DFT results

1. Ca-doped tetragonal (P42/nmc) HfO2 with Ca on 3.12% of cation sites and compensating vacancies on 1.56% of O sites, clamped to the polar phase's (111) plane at +2% biaxial strain, in its own lowest orientation, one quasi-random Hf31CaO63 cell: r2SCAN+rVV10 (remark: the tetragonal cell is distorted, and is tetragonal only on average) mean Born dynamical charge of Ca 2.55 e, mean Born dynamical charge of Hf 5.17 e, mean Born dynamical charge of O -2.59 e